Calculated properties

CH3CH2O on the (110) surface of molybdenum precovered with 4.5 N(CH3)2 species per nm², A = 1.12 nm²; optB88-vdW//rev-vdW-DF2 (remark: the same calculation in rev-vdW-DF2 missed its lab check on clean surfaces; the layer rearranges into a higher form than its reference, and a lower one may exist); formation energy (against CH4(g), H2O(g) and H2(g)) 0.26 eV; change in adsorption energy from the clean surface (positive if weaker) 0.52 eV